Within r²SCAN, Zr3RhAl3Si2 (No. 189) is found to have an average Bader charge of Zr of 1.40 e, an average Bader charge of Rh of -3.59 e, an average Bader charge of Al of 1.46 e and an average Bader charge of Si of -2.50 e.